a collision-limit estimate on PBE0-D3(BJ) predicts that the gas-phase reaction Mo(CO)5(NMe3) → Mo(CO)4(NMe3) + CO (remark: not checked against measurements) has a log10 of an upper bound on the high-pressure rate constant in s⁻¹ (200 °C) of 0.8, a log10 of an upper bound on the high-pressure rate constant in s⁻¹ (300 °C) of 3.7 and a log10 of an upper bound on the high-pressure rate constant in s⁻¹ (400 °C) of 5.8.
a collision-limit estimate on r2SCAN-D4//PBE0-D3(BJ) predicts that the gas-phase reaction HfPh(NMe2)3 → Hf(NMe2)3 + Ph (remark: not checked against measurements) has a log10 of an upper bound on the high-pressure rate constant in s⁻¹ (200 °C) of -19.6, a log10 of an upper bound on the high-pressure rate constant in s⁻¹ (300 °C) of -12.8 and a log10 of an upper bound on the high-pressure rate constant in s⁻¹ (400 °C) of -8.0.
a collision-limit estimate on CCSD(T)//PBE0-D3(BJ) gives the gas-phase reaction AlEtCl2 → AlCl2 + Et (remark: not checked against measurements) a log10 of an upper bound on the high-pressure rate constant in s⁻¹ (200 °C) of -16.8, a log10 of an upper bound on the high-pressure rate constant in s⁻¹ (300 °C) of -10.5 and a log10 of an upper bound on the high-pressure rate constant in s⁻¹ (400 °C) of -6.1.
a collision-limit estimate on ωB97M-V//PBE0-D3(BJ) gives the gas-phase reaction ReCl → Re + Cl (remark: not checked against measurements; a ground state's spin is unsure) a log10 of an upper bound on the high-pressure rate constant in s⁻¹ (200 °C) of -18.8, a log10 of an upper bound on the high-pressure rate constant in s⁻¹ (300 °C) of -13.0 and a log10 of an upper bound on the high-pressure rate constant in s⁻¹ (400 °C) of -8.9.
a collision-limit estimate on r2SCAN-D4//PBE0-D3(BJ) predicts that the gas-phase reaction GaH2(OH) → GaH2 + OH (remark: not checked against measurements) has a log10 of an upper bound on the high-pressure rate constant in s⁻¹ (200 °C) of -30.9, a log10 of an upper bound on the high-pressure rate constant in s⁻¹ (300 °C) of -22.4 and a log10 of an upper bound on the high-pressure rate constant in s⁻¹ (400 °C) of -16.5.
a collision-limit estimate on PBE0-D3(BJ) gives the gas-phase reaction Sn(SiH3)Cl3 → SnCl3 + SiH3 (remark: not checked against measurements) a log10 of an upper bound on the high-pressure rate constant in s⁻¹ (200 °C) of -10.2, a log10 of an upper bound on the high-pressure rate constant in s⁻¹ (300 °C) of -5.2 and a log10 of an upper bound on the high-pressure rate constant in s⁻¹ (400 °C) of -1.7.
a collision-limit estimate on CCSD(T)//PBE0-D3(BJ) predicts that the gas-phase reaction Se(CF3)Cl → SeCl + CF3 (remark: not checked against measurements) has a log10 of an upper bound on the high-pressure rate constant in s⁻¹ (200 °C) of -9.0, a log10 of an upper bound on the high-pressure rate constant in s⁻¹ (300 °C) of -4.3 and a log10 of an upper bound on the high-pressure rate constant in s⁻¹ (400 °C) of -0.9.
a collision-limit estimate on PBE0-D3(BJ) gives the gas-phase reaction Se(OEt)2 → Se(OEt) + OEt (remark: not checked against measurements) a log10 of an upper bound on the high-pressure rate constant in s⁻¹ (200 °C) of -4.6, a log10 of an upper bound on the high-pressure rate constant in s⁻¹ (300 °C) of -0.3 and a log10 of an upper bound on the high-pressure rate constant in s⁻¹ (400 °C) of 2.8.
a collision-limit estimate on r2SCAN-D4//PBE0-D3(BJ) predicts that the gas-phase reaction Y(NEtMe)3 → Y(NEtMe)2 + NEtMe (remark: not checked against measurements) has a log10 of an upper bound on the high-pressure rate constant in s⁻¹ (200 °C) of -15.1, a log10 of an upper bound on the high-pressure rate constant in s⁻¹ (300 °C) of -8.8 and a log10 of an upper bound on the high-pressure rate constant in s⁻¹ (400 °C) of -4.4.
a collision-limit estimate on ωB97M(2)//PBE0-D3(BJ) gives the gas-phase reaction GeMe2(OMe)2 → GeMe(OMe)2 + Me (remark: not checked against measurements) a log10 of an upper bound on the high-pressure rate constant in s⁻¹ (200 °C) of -19.1, a log10 of an upper bound on the high-pressure rate constant in s⁻¹ (300 °C) of -12.5 and a log10 of an upper bound on the high-pressure rate constant in s⁻¹ (400 °C) of -7.8.
a collision-limit estimate on ωB97M-V//PBE0-D3(BJ) predicts that the gas-phase reaction Ru(CO)4(NCMe) → Ru(CO)3(NCMe) + CO (NCMe: acetonitrile) (remark: not checked against measurements) has a log10 of an upper bound on the high-pressure rate constant in s⁻¹ (200 °C) of 6.8, a log10 of an upper bound on the high-pressure rate constant in s⁻¹ (300 °C) of 8.8 and a log10 of an upper bound on the high-pressure rate constant in s⁻¹ (400 °C) of 10.3.
a collision-limit estimate on PBE0-D3(BJ) predicts that the gas-phase reaction Li(iPr-amd) → Li + iPr-amd (iPr-amd: N,N'-diisopropylacetamidinato) (remark: not checked against measurements) has a log10 of an upper bound on the high-pressure rate constant in s⁻¹ (200 °C) of -21.9, a log10 of an upper bound on the high-pressure rate constant in s⁻¹ (300 °C) of -15.2 and a log10 of an upper bound on the high-pressure rate constant in s⁻¹ (400 °C) of -10.4.
a collision-limit estimate on r2SCAN-D4//PBE0-D3(BJ) gives the gas-phase reaction SiCl3I → SiCl2I + Cl (remark: not checked against measurements) a log10 of an upper bound on the high-pressure rate constant in s⁻¹ (200 °C) of -29.4, a log10 of an upper bound on the high-pressure rate constant in s⁻¹ (300 °C) of -21.2 and a log10 of an upper bound on the high-pressure rate constant in s⁻¹ (400 °C) of -15.5.
a collision-limit estimate on ωB97M(2)//PBE0-D3(BJ) predicts that the gas-phase reaction MoCl5I → MoCl5 + I (remark: not checked against measurements; at the collision or kT/h limit) has a log10 of an upper bound on the high-pressure rate constant in s⁻¹ (200 °C) of 13.0.
a collision-limit estimate on ωB97M-V//PBE0-D3(BJ) predicts that the gas-phase reaction Zr(SiH3)Cl3 → Zr(SiH3)Cl2 + Cl (remark: not checked against measurements) has a log10 of an upper bound on the high-pressure rate constant in s⁻¹ (200 °C) of -37.0, a log10 of an upper bound on the high-pressure rate constant in s⁻¹ (300 °C) of -27.4 and a log10 of an upper bound on the high-pressure rate constant in s⁻¹ (400 °C) of -20.7.
a collision-limit estimate on CCSD(T)//PBE0-D3(BJ) gives the gas-phase reaction Te(iPr)Cl → TeCl + iPr (remark: not checked against measurements; spin-orbit coupling is treated only roughly) a log10 of an upper bound on the high-pressure rate constant in s⁻¹ (200 °C) of -5.1, a log10 of an upper bound on the high-pressure rate constant in s⁻¹ (300 °C) of -1.0 and a log10 of an upper bound on the high-pressure rate constant in s⁻¹ (400 °C) of 1.9.